InGaZnO4 (space group No. 10), Al_{Ga}–V_{O}, cation-ordered structure, O site coordinated by 2 Ga + 2 Zn, average distance 1.99 Å, total magnetic moment 1 μB for q = +1 and 0 μB for q = 0, metastable configuration for q = +1 | DD-r2SCAN (remark: one charge is never the lowest (negative U); the pair isn't bound at some charges; such values missed their lab check) | vertical emission energy if radiative (electron capture at charge +1): 0.06 eV | vertical photoionization energy (electron release from charge 0): 2.59 eV | vertical emission energy if radiative (hole capture at charge 0): 1.50 eV | vertical photoionization energy (hole release from charge +1): 4.02 eV
monoclinic HfO2 (space group No. 14), F_{O}–V_{O}, O sites: CN = 4 to Hf, d_avg = 2.20 Å, and CN = 3 to Hf, d_avg = 2.08 Å, M = 0 μB (q = -1), 1 μB (q = -2) | DD-r2SCAN (remark: a lower electronic state was found; the host also self-traps holes; such values missed their lab check) | vertical emission energy if radiative (hole capture at charge -2): 5.21 eV
β-Si3N4, Os_{Si}, spin state with total moment 2 μB for defect charge +2 and 1 μB for defect charge +1 | DD-r2SCAN (remark: the spin is unsure; such values missed their lab check) | vertical emission energy if radiative (electron capture at charge +2): 5.72 eV | vertical photoionization energy (electron release from charge +1): 6.88 eV | vertical emission energy if radiative (hole capture at charge +1): 0.07 eV | vertical photoionization energy (hole release from charge +2): 1.23 eV
zinc blende SiGe (space group No. 216), Ni_{Si}, ordered-alloy cell, N↑ − N↓ equivalent to 1 μB with defect charge -1 and 2 μB with defect charge -2 | DFT-r2SCAN (remark: the spin is unsure; such energies were too low in their lab check) | vertical emission energy if radiative (electron capture at charge -1): 0.07 eV | vertical photoionization energy (electron release from charge -2): 0.21 eV | vertical emission energy if radiative (hole capture at charge -2): 0.57 eV | vertical photoionization energy (hole release from charge -1): 0.70 eV
α-Al2O3, Cr_{Al}, spin state with total moment 2 μB for defect charge +1 and 3 μB for defect charge 0 | DD-r2SCAN (remark: such values missed their lab check) | vertical emission energy if radiative (electron capture at charge +1): 6.97 eV | vertical photoionization energy (electron release from charge 0): 9.39 eV | vertical emission energy if radiative (hole capture at charge 0): 0.76 eV | vertical photoionization energy (hole release from charge +1): 3.18 eV
diamond-cubic Ge (space group Fd-3m), Bi on Ge's site next to a vacancy of Ge, net spin 1 μB at charge 0 and 2 μB at charge -1 | HISS (remark: the spin is unsure; such values missed their lab check) | vertical emission energy if radiative (electron capture at charge 0): 0.59 eV | vertical photoionization energy (electron release from charge -1): 0.83 eV | vertical emission energy if radiative (hole capture at charge -1): 0.23 eV | vertical photoionization energy (hole release from charge 0): 0.48 eV
HfZrO4 (space group Pc), Co on Hf's site, net spin 3 μB at charge -2 and 2 μB at charge -3 | DFT-HSE06 (remark: the host also self-traps holes; such energies were too low in their lab check) | vertical emission energy if radiative (hole capture at charge -3): 4.10 eV
monoclinic ZrO2, V_{O}, at the O site with 3 Zr neighbors (average distance 2.09 Å), spin moment 0 μB in the +2 charge state and 1 μB in the +1 charge state | DFT-r2SCAN (remark: such energies were too low in their lab check) | vertical emission energy if radiative (electron capture at charge +2): 0.27 eV | vertical photoionization energy (electron release from charge +1): 2.36 eV
w-AlN, Cd_{Al}, spin state with total moment 2 μB for defect charge +1 and 1 μB for defect charge 0 | DFT-r2SCAN (remark: such energies were too low in their lab check) | vertical emission energy if radiative (electron capture at charge +1): 4.48 eV | vertical photoionization energy (hole release from charge +1): 0.42 eV
alpha-GaN, Ir_{Ga}, spin state with total moment 2 μB for defect charge 0 and 3 μB for defect charge -1 | DD-r2SCAN (remark: such values missed their lab check) | vertical emission energy if radiative (electron capture at charge 0): 0.29 eV | vertical photoionization energy (electron release from charge -1): 1.66 eV | vertical emission energy if radiative (hole capture at charge -1): 2.03 eV | vertical photoionization energy (hole release from charge 0): 3.40 eV
diamond cubic Si, Ge_{Si}–V_{Si}, spin state with total moment 0 μB for defect charge +2 and 1 μB for defect charge +1 | DD-r2SCAN (remark: such values missed their lab check) | vertical emission energy if radiative (electron capture at charge +2): 1.02 eV | vertical photoionization energy (hole release from charge +2): 0.13 eV
alpha-quartz SiO2, N_{i}, net spin moment: 1 μB for charge -2, 0 μB for charge -3, metastable defect configuration for charge -2 | HISS (remark: one charge is never the lowest (negative U); an unsure charge correction; such values missed their lab check) | vertical emission energy if radiative (electron capture at charge -2): 0.10 eV | vertical photoionization energy (electron release from charge -3): 4.72 eV | vertical emission energy if radiative (hole capture at charge -3): 4.26 eV | vertical photoionization energy (hole release from charge -2): 8.88 eV
4H-SiC, Ti_{i}, spin state with total moment 2 μB for defect charge +2 and 3 μB for defect charge +1 | DD-r2SCAN (remark: such values missed their lab check) | vertical emission energy if radiative (electron capture at charge +2): 1.12 eV | vertical photoionization energy (electron release from charge +1): 1.83 eV | vertical emission energy if radiative (hole capture at charge +1): 1.67 eV | vertical photoionization energy (hole release from charge +2): 2.38 eV
beta-Ga2O3 (space group C2/m), As on O's site, on the O site with 3 Ga neighbours at a mean 1.91 Å, net spin 1 μB at charge +2 and 0 μB at charge +1, in a metastable form at charge +1 | DD-r2SCAN (remark: one charge is never the lowest (negative U); the host also self-traps holes; such values missed their lab check) | vertical emission energy if radiative (hole capture at charge +1): 1.74 eV | vertical photoionization energy (hole release from charge +2): 4.08 eV